{"formula": "Mg-Ag-Sn compound Mg₂Ag₇Sn₂", "sg": "C2/m, no. 12", "xc": "r2SCAN", "Ag 4d orbital occupancy per atom": 9.8, "occupied Ag 4d band centre relative to EF [eV]": -5.18, "Sn 5s orbital occupancy per atom": 1.7, "occupied Sn 5s band centre relative to EF [eV]": -7.72, "Sn 5p orbital occupancy per atom": 3.5, "occupied Sn 5p band centre relative to EF [eV]": -3.19}